Computed values

diamond cubic Si [Fd-3m], Sn_{Si}–Te_{Si}, charge +1, spin 1/2, about C3v symmetry, nucleus: Si with 4 Si at 2.35 to 2.36 Å, 5.76 Å from the atom with the most spin, mean of 6 alike; r2SCAN on HSE06 geometries (remark: probably depends on the cell's size); spin density integrated over the atom's Voronoi cell 0.007 electrons
clean (101) face of TiO2 in the anatase structure, Xe atom (no bond to the surface) of reacted XeF2 (split into Xe (with no bond to the surface) and 2 × F (on Ti)), coverage 0.86 per nm²; PBEsol ΔSCF on r2SCAN+rVV10 geometries (remark: its lab check passed, but had no case like this; other products may be lower); binding energy Eb of the xenon 3d5/2 level with respect to the vacuum level of the surface without adsorbates (calibrated to one measured line) 674.81 eV
amorphous SiO2 with a surface OH density of 4.1 nm⁻², etch step (*O)2SiF2 + H(g) → (*O)SiHF2 + *O• (H• breaking the Si-O back bond, from the Si side; once the site has reacted with 1 HF), at a site with one Si that starts bonded to F at 1.57, F at 1.58, O at 1.60 and O at 1.61 Å, whose 1.61 Å bond breaks, 1.45 nm² cell; transition-state theory on r2SCAN+rVV10 (remark: this method missed its lab check on barriers; a lower path may exist; one patch of a glass that a learned potential made; one site of one small amorphous model; semilocal DFT tends to lower or remove radicals' barriers; the saddle may be that of another motion; the surface is metastable, as it has a lower form); log10 of the forward rate per vacant site (s⁻¹) from the gas at a reactant partial pressure of 1 Torr and 25 °C -33.7; log10 of the forward rate per vacant site (s⁻¹) from the gas at a reactant partial pressure of 1 Torr and 250 °C -17.1; log10 of the forward rate per vacant site (s⁻¹) from the gas at a reactant partial pressure of 1 Torr and 600 °C -8.3
reaction 19 TaN(s) + Ta(N(CH3)2)5(g) → 4 Ta5N6(s) + 5/2 C(s) + 15/2 CH4(g); RPBE//rev-vdW-DF2 (remark: this method missed its lab check, putting depositions too far uphill); electronic contribution to the reaction energy -7.73 eV; ΔG_rxn (200 °C, each gas at 1 bar) -12.85 eV; ΔG_rxn (300 °C, each gas at 1 bar) -13.75 eV; ΔG_rxn (400 °C, each gas at 1 bar) -14.63 eV
2D heterojunction of monolayer SnSe2 and polar α-In2Se3-structured monolayer In2Te3, 2×2 on √3×√3 cells, rotated by 30°, the polar layer strained to fit, the polar layer's dipole away from SnSe2, which lies on its sixfold side; optB86b-vdW (remark: not checked against measurements; sensitive to the choice of valence shells); layer-layer binding energy 16.53 meV/Å²; interlayer gap Δz between the interfacial atomic planes 3.330 Å
pristine GaN(10-10), ordered monolayer of the amine C12H27N (R-NH2 → RNH2*, R = dodecyl), 3.04 molecules per nm², 1 per cell; rev-vdW-DF2 (remark: this kind of calculation missed its lab check; such changes were mostly too negative; protons moved, so the layer isn't quite the equation's product); ΔWF upon coating (vacuum-level offset, band bending not included) -0.75 eV
In-Zn-O in the amorphous phase (In:Zn at. ratio 5:1), O atom (bonded to 3 In at 2.09 to 2.25 Å), defect-free, quenched sample 5; r2SCAN (remark: such values missed their lab check; a learned potential made the glass); NQCC C_Q for ¹⁷O 3.65 MHz; quadrupolar asymmetry parameter ηQ 0.36
vitreous In2O3, reaction In-O + CH3OH → In-OCH3 + H-O of one molecule with one In-O bond, at one 2.12 Å bond picked for a low product, with the attacked In bonded to 6 O, and the leaving O to 4 In at angles of 94°, 94° and 115° to the bond, before the molecule comes; r2SCAN+rVV10 (remark: a learned potential made the glass); attacked-In Bader charge 1.91 e; Bader charge on the leaving O atom -1.27 e
In_1 on clean RuAl(110); r2SCAN+rVV10 (remark: this method missed its lab check on metal adatoms; the program warned about an electronic state; the slab's magnetism may be an artefact); adsorption energy referenced to the isolated gas-phase atom (negative if bound) -3.522 eV
near-surface diffusion of atomic S into the Mo(111) slab, 1.9 S atoms/nm², from its most stable site on the surface to that 2.15 to 4.3 Å deep; BEEF-vdW on rescaled rev-vdW-DF2 geometries (remark: not checked against measurements; the saddle leads to a state with a displaced host atom); overall classical barrier height (ZPE excluded) 6.56 eV
zinc-blende GaAs [F-43m], Mg on Ga's site next to interstitial Li, charge 0, C2v symmetry, local vibrational mode: the 6th highest of 6; r2SCAN (remark: may lie within the host's longitudinal optical band); fraction of the mode's kinetic energy localized on the defect's Mg atom 0.63; fractional contribution to the kinetic energy of the mode from one arsenic atom located 2.48 Å from the defect lithium 0.12; fractional contribution to the kinetic energy of the mode from one arsenic atom located 2.49 Å from the defect lithium 0.12; angular deviation from ⟨110⟩ of the motion of the magnesium atom in the defect 0 °
the aqueous cleavage of the Si-N bond of Si(NH2)(OH)2-NHSiH3 (a cluster model of silicon nitride) by H2F3⁻, 3 further explicit waters, etchant at 1 mol/L, associative path; LC-ωPBE-D3(BJ)/SMD//B3LYP-D4 (remark: this method missed its lab check); Gibbs free energy of the product complex relative to the separated reactants at 25 °C -70.7 kJ mol⁻¹
transfer of a N(CH3)2 ligand from adsorbed Al(N(CH3)2)2(EtCp) to the Al/Co-terminated CoAl(110) surface, leaving Al(N(CH3)2)(EtCp)*; harmonic transition-state theory on RPBE//rev-vdW-DF2 (remark: an adsorbate's ring lies on the surface, and has nearly left its metal); log10 kf(200 °C) in s⁻¹ -0.4; log10 kf(300 °C) in s⁻¹ 1.8; log10 kf(400 °C) in s⁻¹ 3.4; log10 of the backward rate constant in site⁻¹ s⁻¹ at 300 °C and unit coverages -0.9
CH3-precovered Ru(0001) (5.9 CH3 per nm²) with adsorbed C2H5, 1.02 nm² cell; optB88-vdW//rev-vdW-DF2 (remark: the same calculation in rev-vdW-DF2 missed its lab check on clean surfaces); reaction energy of formation from gaseous CH4 and gaseous H2 0.99 eV; weakening of adsorption relative to the clean surface (positive if weaker) 0.16 eV
Ti(N(CH3)2)2Cl adsorbed on Al-terminated Al3Ti(110) precovered with 8.6 C per nm², 1.4 nm² cell; rev-vdW-DF2 (remark: the surface itself rearranges; the layer rearranges into a higher form than its reference, and a lower one may exist; an adsorbed state may be short-lived; the layer has a lower arrangement that the search missed; may include a further rebuilding of the surface); total net Bader charge summed over the adsorbate atoms -0.83 e; work-function difference between the surface with and without the adsorbate -0.52 eV; highest harmonic vibrational frequency of the adsorbate 3001 cm⁻¹
O diffusion along the coincidence interface of Cu(111) with two sheets of graphene, matched at 12:13 surface cells, rotated by 16.1°, graphene strained by -1.5% and -1.5%; r2SCAN+rVV10 (remark: the same calculation in r2SCAN missed its lab check; an idealized interface); relative stability of substitutional O (energy above the lowest-energy O state there) 0.91 eV; energy penalty for interstitial occupancy by O relative to its most stable state there 0.00 eV
polar orthorhombic (Pca21) HfO2 with Y on 6.25% of the cation sites and compensating vacancies on 1.56% of the O sites, (111) film at -2% biaxial strain, one quasi-random Hf30Y2O63 cell, uniform polarization reversal with the polar and spacer layers swapping roles; r2SCAN (remark: not checked against measurements); energy barrier to polarisation reversal, ΔEb 59.1 meV per formula unit; E_reversed − E_initial (dopants fixed in place) 18.2 meV per formula unit; spontaneous polarization Ps (half the switched charge along c) 51.4 μC/cm²
H2O* dissociation to OH* and H* on the Rh(111) surface with 1.9 preadsorbed EtCp ligands per nm², 1.57 nm² cell; harmonic transition-state theory on optB88-vdW//rev-vdW-DF2 (remark: the same calculation in rev-vdW-DF2 missed its lab check on clean surfaces' barriers); log10 kf(200 °C) in s⁻¹ 4.8; log10 kf(300 °C) in s⁻¹ 5.9; log10 kf(400 °C) in s⁻¹ 6.7; log10 of the backward rate constant in site⁻¹ s⁻¹ at 300 °C and unit coverages 6.7; log10 of the reactive uptake coefficient at 300 °C, excluding site blocking by the layer -4.3
hydroxylated (0001) surface of α-Al2O3 with a bridging OH coverage of 15.3 per nm², ordered monolayer of the aminosilane C15H35NOSi (O-H* + R-SiMe2(NMe2) → O-SiMe2R* + HNMe2, R = 11-hydroxyundecyl); optB88-vdW on rev-vdW-DF2 geometries (remark: this kind of calculation missed its lab check); grafting density giving the lowest per-molecule energy (of 2.04, 2.56 and 3.41) 2.04 molecules/nm²
wurtzite AlN [P63mc], Mg on Al's site next to Y on Al's site, charge +1, spin 1, about C1 symmetry, nucleus: Al with 4 N at 1.85 to 1.91 Å, 1.91 Å from the atom with the most spin; HSE06 (remark: the isotropic part lacks core polarization); smallest-magnitude principal value of the ²⁷Al hyperfine tensor -12.0 MHz; intermediate-magnitude principal component of A(²⁷Al) -14.1 MHz; principal ²⁷Al hyperfine coupling of largest magnitude -14.5 MHz
amorphous InGaZnO4 with 3.4 HCl nm⁻² adsorbed on the clean surface, removal of one surface atom as H2O(g), 1.16 nm² cell; rev-vdW-DF2//r2SCAN+rVV10 (remark: not checked against measurements; a rebuilt layer, which a real surface needn't reach; an upper bound; one patch of a glass that a learned potential made); lowest removal energy found among the sites, with any ligands supplied by the surface 1.69 eV
Ir [Fm-3m], rhenium atoms randomly occupying iridium lattice sites, 12.0 per 100 lattice sites; LDA on PBEsol geometries; N(EF) 0.84 states/(eV atom)
IrSi [Pnma], vacancy-assisted Ga migration, on Si's site, paired with a vacancy of Si, axes b < a < c; PBEsol on r2SCAN geometries (remark: not checked against measurements); impurity–vacancy binding energy (positive if attractive) 0.09 eV
the reaction Al(C2H5)3* → Al(C2H5)2* + C2H5* on Al-terminated Al3Ta(110) precovered with 7.2 CH3 per nm², 1.4 nm² cell; rev-vdW-DF2 (remark: this method missed its lab check on clean surfaces' barriers; the layer has a lower arrangement that the search missed; only an estimate, as no saddle converged; it binds differently on the clean surface; the clean surface's value is doubtful); transition-state destabilisation relative to the clean surface, both energies referenced to the gas (positive = less stable) 2.38 eV